Computed values

r²SCAN+rVV10 predicts that the band of the symmetric Hf-O stretch of OH bonded to two Hf (mixed with the Hf-O stretch of O bonded to two Hf; one mode per cell) at the reacting site after the step Hf-O-H* + Hf(NMe2)4 → Hf-O-Hf(NMe2)3* + HNMe2 (earlier: HfCl4 binds at O-H and loses Cl as HCl, then H2O replaces the grafted group's Cl with OH, releasing HCl (three times)) on α-cristobalite SiO2(101) with 4.9 single silanols per nm² (1.6 nm² cell) (remark: such values missed their lab check in r2SCAN+rVV10; the product may have lower forms; less sure, as it couples to atoms that were held) has a harmonic vibrational frequency of 595 cm⁻¹ and a harmonic wavenumber with deuterium substituted for hydrogen of 588 cm⁻¹.
r2SCAN predicts that a substitutional Be impurity at the Si site in 4H-SiC (4H polytype, charge -2, C3v symmetry, local vibrational mode: the 2nd highest of 3, mostly of atoms other than the defect's Be, in a phonon gap) (remark: its lab check passed, but had no case like this) has a harmonic frequency of 657 cm⁻¹ and an ω_harm (one ¹²C → ¹³C, 1.91 Å from defect Be) of 647 cm⁻¹.
r²SCAN+rVV10 predicts that the band of the bend of CH bonded to two C and Ru (the 5th highest in wavenumber of 6 such; 2 modes per cell) at the reacting site after the step RuCp2 → Ru(C5H5)* + C5H5* on Cu(111) with no preadsorbed species (A_cell = 0.9 nm²) (remark: such values missed their lab check in r2SCAN+rVV10; the product may have lower forms) has a harmonic band position averaged over modes with intensities as weights of 886 cm⁻¹.
r2SCAN predicts that a H interstitial adjacent to a substitutional Nb impurity at the W site in tungstenite (WS2) [P63/mmc] (2H polytype, at the measured lattice, charge 0, C2v symmetry, local vibrational mode: the 5th highest of 5, mostly of atoms other than the defect's H, in a phonon gap) (remark: its lab check passed, but had no case like this) has a harmonic frequency of 210 cm⁻¹.
rev-vdW-DF2 predicts that the band of the twist of NH2 bonded to Hf and Si (the lower in wavenumber of 2 such; one mode per cell) at the reacting site after the step N-HfCl(NH2)2* + NH3 → N-Hf(NH2)3* + HCl (earlier: HfCl4 binds at N-H and loses Cl as HCl, then NH3 replaces the grafted group's Cl with NH2, releasing HCl (twice)) on β-Si3N4(0001) (NH2: 6.0 nm⁻², NH: 6.0 nm⁻²) (A_cell = 1.5 nm²) (remark: such values missed their lab check in r2SCAN+rVV10; the product may have lower forms) has a harmonic vibrational frequency of 887 cm⁻¹.
r²SCAN+rVV10 predicts that a loss peak (mostly the symmetric C-H stretch of CH3 bonded to Si) in the infrared difference spectrum (after less before, reacting groups only, field normal to the surface, 20 cm-1 line width) of the step SiMe3* → SiMe2* + Me* (earlier: SiMe3(NMe2) dissociates at its bond to NMe2) on bare Ir(111) (1.0 nm² cell) (remark: such values missed their lab check in r2SCAN+rVV10; the product may have lower forms) has a harmonic vibrational frequency of 2979 cm⁻¹.
HSE06 at r²SCAN's lattice predicts that a H interstitial adjacent to a H interstitial in B1 N1 [F-43m] (charge 0, C3v symmetry, local vibrational mode: the 3rd highest of 3, a bend or wag of H across its bond to B, 2-fold degenerate) has a harmonic frequency of 1903 cm⁻¹.
PBEsol predicts that the band of the C-H stretch of CH3 bonded to N (the higher in wavenumber of 2 such; 2 modes per cell) at the reacting site before the step NMe2* + H* → HNMe2 (earlier: HNMe2 dissociates at a bond to H) on Rh(111) with no preadsorbed species (A_cell = 1.0 nm²) (remark: such values missed their lab check in r2SCAN+rVV10) has a harmonic band position averaged over modes with intensities as weights of 2921 cm⁻¹.
rev-vdW-DF2 predicts that the band of the O-H stretch of OH bonded to two Al (the lower in wavenumber of 2 such; one mode per cell) at the reacting site before the step Ru(chd)(CO)3 → Ru(chd)(CO)2* + CO (chd = 1,3-cyclohexadiene) on (0001)-oriented α-Al2O3 with a hydroxylated surface (15.3 bridging OH sites/nm²) (A_cell = 1.4 nm²) (remark: such values missed their lab check in r2SCAN+rVV10) has a harmonic vibrational frequency of 3672 cm⁻¹.
rev-vdW-DF2 gives the band of the O-H stretch of OH bonded to two Hf (one mode per cell) at the reacting site after the step O-MoF5* + H2O → O-MoF4(OH)* + HF (earlier: MoF6 binds at O-H and loses F as HF) on (-111) facet of monoclinic HfO2 hydroxylated to 2.3 terminal and 2.3 bridging OH sites per nm² (A_cell = 1.3 nm²) (remark: such values missed their lab check in r2SCAN+rVV10; other bonds also changed, which the equation doesn't show; the product may have lower forms) a harmonic vibrational frequency of 3704 cm⁻¹.
HSE06 at r²SCAN's lattice gives a substitutional Mn impurity at the Ga site adjacent to a substitutional B impurity at the Ga site in wurtzite GaN [P63mc] (charge +1, C1 symmetry, local vibrational mode: the 2nd highest of 10) (remark: may lie within the host's longitudinal optical band) a harmonic frequency of 769 cm⁻¹.
rev-vdW-DF2 gives the band of the Si-F stretch of F bonded to Si (one mode per cell) at the reacting site before the step F* + SiF3* → SiF4 (earlier: SiF4 dissociates at its bond to F) on Mo(110) with no preadsorbed species (A_cell = 1.1 nm²) (remark: such values missed their lab check in r2SCAN+rVV10) a harmonic vibrational frequency of 860 cm⁻¹.
HSE06 at r²SCAN's lattice gives a substitutional N impurity at the P site adjacent to a substitutional Mg impurity at the In site in zinc-blende InP (charge -1, C3v symmetry, local vibrational mode: the 3rd highest of 4, in a phonon gap) (remark: its lab check passed, but had no case like this) a harmonic vibrational frequency (64-site supercell, single k-point) of 227 cm⁻¹.
PBEsol gives the band of the antisymmetric La-O stretch of OH bonded to three La (mixed with the bend of OH bonded to three La; 2 modes per cell) at the reacting site after the step O-H* + MoO2Cl2 → O-MoO2Cl* + HCl on hydroxylated hexagonal La2O3(0001), with 10.0 OH per nm² (1.2 nm² cell) (remark: such values missed their lab check in r2SCAN+rVV10; one of several forms of this termination; the product may have lower forms; less sure, as it couples to atoms that were held) a harmonic band position averaged over modes with intensities as weights of 412 cm⁻¹.
HSE06 at r²SCAN's lattice predicts that Zn on Ga's site next to interstitial H in CuAu-I ordered InGaAs2 [P-4m2] (In and Ga in alternate (001) planes (the real alloy is mostly random), charge 0, Cs symmetry, local vibrational mode: the 2nd highest of 3, a bend or wag of H across its bond to As) has a harmonic vibrational frequency (64-site supercell, single k-point) of 486 cm⁻¹.
PBEsol gives the band of the symmetric W-O stretch of O bonded to Mo and two W (mixed with the Mo-O stretch of O bonded to Mo and two W; one mode per cell) at the reacting site after the step MoO2Cl2 → MoO2Cl* + Cl* on W(110) with no preadsorbed species (A_cell = 1.1 nm²) (remark: such values missed their lab check in r2SCAN+rVV10; the product may have lower forms) a harmonic vibrational frequency of 444 cm⁻¹.